formula  space group  case  theory  result  experiment
Pd-In compound Pd₂In₃  P3̄m1, No. 164  Sn(Pd) center, x_Sn = 8.33%  r2SCAN meta-GGA  lattice constant a 4.622 angstrom; lattice parameter c 5.559 angstrom; average distance from the dopant site to its 11 nearest neighbors 3.010 angstrom; atomic volume change ΔΩ/Ω0 3.016 %  -
rubidium niobium chloride Rb₂NbCl₆  Fm3̄m, No. 225  I(Cl) center, 1-in-24 replacement  r2SCAN meta-GGA  lattice constant a 10.16 angstrom; d_avg (doped site to nearest atom) 2.782 angstrom; atomic volume change ΔΩ/Ω0 2.781 %  -
rhombohedral lanthanum gallate  R3̄c, No. 167  Nb(La) center, 1-in-6 replacement  r2SCAN meta-GGA  lattice constant a 5.474 angstrom; lattice parameter c 13.40 angstrom; average distance from the dopant site to its 3 nearest neighbors 2.186 angstrom; atomic volume change ΔΩ/Ω0 -1.400 %  -
GaAl₄BP₆  P1, No. 1  -  r2SCAN meta-GGA  lattice constant a 3.737 angstrom; lattice constant b 6.187 angstrom; lattice parameter c 9.977 angstrom  -
Zr₂BrCl₅  Amm2, No. 38  S(Br) center, 1-in-4 replacement  r2SCAN+D3(BJ)  lattice constant a 6.064 angstrom; lattice constant b 10.96 angstrom; lattice parameter c 6.484 angstrom; average distance from the dopant site to its 2 nearest neighbors 2.432 angstrom; atomic volume change ΔΩ/Ω0 -1.268 %  -
barium platinum oxide Ba₃PtO₄  I4/mmm, No. 139  -  r2SCAN meta-GGA  lattice constant a 6.404 angstrom; lattice parameter c 7.106 angstrom  -
Sr₂MgPoO₆  C2/m, No. 12  Br(Po) center, 1-in-4 replacement  r2SCAN meta-GGA  lattice constant a 9.843 angstrom; lattice constant b 5.675 angstrom; lattice parameter c 5.733 angstrom; average distance from the dopant site to its 6 nearest neighbors 1.909 angstrom; atomic volume change ΔΩ/Ω0 -2.119 %  -
TiSnS₂Se₂  Imm2, No. 44  -  r2SCAN meta-GGA  lattice constant a 7.154 angstrom; lattice constant b 7.537 angstrom; lattice parameter c 10.56 angstrom; mass per unit volume 4.534 g/cm^3; mean nearest-neighbour (NN) spacing 2.518 angstrom; minimum atomic pair distance r_min 2.414 angstrom  -
TiAl3-type Pd₃In  -  Ge(In) center, 1-in-8 replacement  r2SCAN meta-GGA  lattice constant a 4.131 angstrom; lattice parameter c 7.425 angstrom; average distance from the dopant site to its 12 nearest neighbors 2.783 angstrom; atomic volume change ΔΩ/Ω0 -0.905 %  -
stannite-type Cu₂HgSnSe₄  -  Ta(Sn) center, 1-in-4 replacement  r2SCAN meta-GGA  lattice constant a 5.879 angstrom; lattice parameter c 11.38 angstrom; average distance from the dopant site to its 4 nearest neighbors 2.441 angstrom; atomic volume change ΔΩ/Ω0 -0.480 %  -
calcium silver germanide Ca₃Ag₂Ge₄  C2/m, No. 12  -  DFT (PBEsol)  lattice constant a 10.86 angstrom; lattice constant b 4.359 angstrom; lattice parameter c 8.506 angstrom; mass per unit volume 5.379 g/cm^3; mean nearest-neighbour (NN) spacing 2.720 angstrom; angle β between the conventional lattice vectors a and c 106.0 degrees  -
Ti3Cu3O  Fd-3m  Ag substituting for Ti, 1 in 12  r2SCAN meta-GGA  lattice constant a 11.20 angstrom; average distance from the dopant site to its 2 nearest neighbors 2.487 angstrom; atomic volume change ΔΩ/Ω0 1.053 %  -
MoSiC2  P-4m2  -  DFT (PBEsol)  lattice constant a 3.119 angstrom; lattice parameter c 4.777 angstrom  -
Ba2MgSO6  Fm-3m  -  r2SCAN meta-GGA  lattice constant a 7.811 angstrom; mass per unit volume 5.952 g/cm^3; mean nearest-neighbour (NN) spacing 1.976 angstrom; minimum atomic pair distance r_min 1.718 angstrom  -
Pt-Cu compound Pt₅Cu₇  P3m1, No. 156  -  r2SCAN meta-GGA  lattice constant a 2.688 angstrom; lattice parameter c 25.56 angstrom  -
V-Pd-Cu compound VPd₂Cu  Fmmm, No. 69  Cr(V) center, 1-in-8 replacement  r2SCAN meta-GGA  lattice constant a 5.452 angstrom; lattice constant b 5.461 angstrom; lattice parameter c 7.415 angstrom; average distance from the dopant site to its 12 nearest neighbors 2.706 angstrom; atomic volume change ΔΩ/Ω0 0.179 %  -
OsO₂Cl₂  -  F(Cl) center in a sheet, 1-in-8 replacement  DFT (PBEsol)  lattice constant a 3.693 angstrom; geometric thickness (center to center of the outermost atoms) 4.647 angstrom; d_avg (doped site to nearest atom) 1.906 angstrom; relative change in area per atom -0.072 %  -
barium titanium tin oxide Ba₂TiSnO₆  Fm3̄m, No. 225  -  r2SCAN meta-GGA  lattice constant a 8.132 angstrom  -
distrontium cuprate  Immm, No. 71  Na(Sr) center, 1-in-10 replacement  r2SCAN meta-GGA  lattice constant a 3.511 angstrom; lattice constant b 3.893 angstrom; lattice parameter c 12.52 angstrom; average distance from the dopant site to its 7 nearest neighbors 2.622 angstrom; atomic volume change ΔΩ/Ω0 -1.412 %  -
Ni-Cu compound Ni₂Cu  C2/c, No. 15  -  r2SCAN meta-GGA  lattice constant a 7.428 angstrom; lattice constant b 4.301 angstrom; lattice parameter c 4.709 angstrom; mass per unit volume 9.270 g/cm^3; mean nearest-neighbour (NN) spacing 2.455 angstrom; angle β between the conventional lattice vectors a and c 120.5 degrees  -
Ni₄GeSi  P4mm, No. 99  Pt(Ni) center (12-fold site), 1-in-16 replacement  r2SCAN meta-GGA  lattice constant a 3.489 angstrom; lattice parameter c 5.920 angstrom; average distance from the dopant site to its 12 nearest neighbors 2.582 angstrom; atomic volume change ΔΩ/Ω0 2.878 %  -
Hf₂Br₅I  Amm2, No. 38  -  r2SCAN+D3(BJ)  lattice constant a 6.195 angstrom; lattice constant b 11.74 angstrom; lattice parameter c 7.079 angstrom; mass per unit volume 5.697 g/cm^3; mean nearest-neighbour (NN) spacing 2.695 angstrom; Hf–neighbour distance averaged over the 7 closest atoms 2.748 angstrom  -
Ruddlesden–Popper Sr₃Ti₂O₇  -  S(O) center (site 1 of 3), 1-in-28 replacement  HSE06 hybrid DFT  lattice constant a 3.898 angstrom; lattice parameter c 20.80 angstrom; average distance from the dopant site to its 2 nearest neighbors 2.329 angstrom; atomic volume change ΔΩ/Ω0 2.843 %  -
LaRhNiAl2  Cmme  Ir substituting for Rh, 1 in 6  r2SCAN meta-GGA  lattice constant a 6.068 angstrom; lattice constant b 6.072 angstrom; lattice parameter c 9.862 angstrom; average distance from the dopant site to its 4 nearest neighbors 2.473 angstrom; atomic volume change ΔΩ/Ω0 0.056 %  -
gallium aluminum nitride Ga₄AlN₅  Imm2, No. 44  B(Ga) center (site 2 of 2), x_B = 25%  HSE06 hybrid DFT  lattice constant a 3.036 angstrom; lattice constant b 15.18 angstrom; lattice parameter c 4.313 angstrom; average distance from the dopant site to its 4 nearest neighbors 1.667 angstrom; atomic volume change ΔΩ/Ω0 -11.03 %  -
Sb2Te3  Fdd2  -  DFT (PBEsol)  lattice constant a 13.15 angstrom; lattice constant b 13.71 angstrom; lattice parameter c 7.103 angstrom; mass per unit volume 6.493 g/cm^3; mean nearest-neighbour (NN) spacing 2.958 angstrom; minimum atomic pair distance r_min 2.918 angstrom  Sb2Te3 (R-3m): density 6.5 g/cm³ (300 K)
niobium manganese phosphide NbMn₄P₂  P4₂/mnm, No. 136  -  DFT (PBEsol)  lattice constant a 6.690 angstrom; lattice parameter c 3.604 angstrom; mass per unit volume 7.714 g/cm^3; mean nearest-neighbour (NN) spacing 2.259 angstrom; minimum atomic pair distance r_min 2.188 angstrom  -
Ti10Si7  P-31m  -  r2SCAN meta-GGA  lattice constant a 7.556 angstrom; lattice parameter c 5.214 angstrom  -
SrBi2O4  C2/m  Ru substituting for Bi (site 2 of 2), 1 in 8  r2SCAN+rVV10  lattice constant a 18.91 angstrom; lattice constant b 4.285 angstrom; lattice parameter c 5.939 angstrom; average distance from the dopant site to its 4 nearest neighbors 1.954 angstrom; atomic volume change ΔΩ/Ω0 -3.305 %  -
TiMo4  R-3m  -  r2SCAN meta-GGA  lattice constant a 4.442 angstrom; lattice parameter c 13.70 angstrom  -
sodium indium germanide NaInGe  F4̄3m, No. 216  -  r2SCAN meta-GGA  lattice constant a 6.601 angstrom  -
Ga₂Al₃BN₆  R3, No. 146  -  r2SCAN meta-GGA  lattice constant a 5.272 angstrom; lattice parameter c 14.73 angstrom  -